Computed values

HSE06-D3(BJ)//r2SCAN+rVV10 with a ωB97M-V cluster correction gives the etch step (*Ge)(*Si)(*SiCl)GeCl + Cl(g) → (*Ge)(*SiCl)GeCl2 + *Si• (Cl• breaking the Ge-Si back bond, from the Ge side) on Si0.5Ge0.5(100)-(2×1) with one Cl per dimer atom (at a site where one Ge atom starts bonded to Cl at 2.16, Si at 2.41, Si at 2.47, Ge at 2.44 Å, 1.22 nm² cell) (remark: r2SCAN+rVV10 missed its lab check on barriers; one random arrangement of the alloy; other bonds change too; semilocal DFT tends to lower or remove radicals' barriers; the saddle may be that of another motion) an activation barrier (from an intermediate) of 0.59 eV, a reverse barrier (from an intermediate) of 1.46 eV and an overall barrier (largest rise from any state to a later one) of 0.59 eV.